DFT results

Within transition-state theory on CCSD(T)//PBE0-D3(BJ), the gas-phase reaction BiH2(NH2) → BiH + NH3 (remark: not checked against measurements; the products need a change of spin) is found to have a lg(k∞/s⁻¹) at T = 200 °C of -3.5, a lg(k∞/s⁻¹) at T = 300 °C of -0.6 and a lg(k∞/s⁻¹) at T = 400 °C of 1.5.

Within transition-state theory on PBE0-D3(BJ), the gas-phase reaction Cu(OEt) → CuH + MeCHO (remark: not checked against measurements) is found to have a lg(k∞/s⁻¹) at T = 200 °C of 1.7, a lg(k∞/s⁻¹) at T = 300 °C of 3.7 and a lg(k∞/s⁻¹) at T = 400 °C of 5.2.

Within transition-state theory on ωB97M-V//PBE0-D3(BJ), the gas-phase reaction SbH2Me → SbH + CH4 (remark: not checked against measurements; the products need a change of spin) is found to have a lg(k∞/s⁻¹) at T = 200 °C of -7.2, a lg(k∞/s⁻¹) at T = 300 °C of -3.6 and a lg(k∞/s⁻¹) at T = 400 °C of -1.0.

the gas-phase reaction Si(nBu)(OMe)3 → SiH(OMe)3 + C4H8 (C4H8: 1-butene) was studied in transition-state theory on ωB97M-V//PBE0-D3(BJ) (remark: not checked against measurements), where its lg(k∞/s⁻¹) at T = 200 °C equals -23.4, its lg(k∞/s⁻¹) at T = 300 °C equals -17.1 and its lg(k∞/s⁻¹) at T = 400 °C equals -12.6.

the gas-phase reaction Ge(NEtMe)2 → GeH(NEtMe) + MeN=CHMe was studied in transition-state theory on CCSD(T)//PBE0-D3(BJ) (remark: not checked against measurements), where its lg(k∞/s⁻¹) at T = 200 °C equals -3.4, its lg(k∞/s⁻¹) at T = 300 °C equals -0.3 and its lg(k∞/s⁻¹) at T = 400 °C equals 1.8.

Within transition-state theory on PBE0-D3(BJ), the gas-phase reaction PH2(SMe) → PH + MeSH (remark: not checked against measurements; the saddle lies below the separated products; the products need a change of spin) is found to have a lg(k∞/s⁻¹) at T = 200 °C of -10.3, a lg(k∞/s⁻¹) at T = 300 °C of -6.1 and a lg(k∞/s⁻¹) at T = 400 °C of -3.2.

the gas-phase reaction Zr(NHEt)(NMe2)3 → ZrH(NMe2)3 + HN=CHMe was studied in transition-state theory on r2SCAN-D4//PBE0-D3(BJ) (remark: not checked against measurements; the saddle lies below the separated products), where its lg(k∞/s⁻¹) at T = 200 °C equals -5.1, its lg(k∞/s⁻¹) at T = 300 °C equals -1.9 and its lg(k∞/s⁻¹) at T = 400 °C equals 0.3.

Within transition-state theory on PBE0-D3(BJ), the gas-phase reaction Se(NEt2)2 → Se(NHEt)(NEt2) + C2H4 (remark: not checked against measurements) is found to have a lg(k∞/s⁻¹) at T = 200 °C of -15.1, a lg(k∞/s⁻¹) at T = 300 °C of -10.1 and a lg(k∞/s⁻¹) at T = 400 °C of -6.6.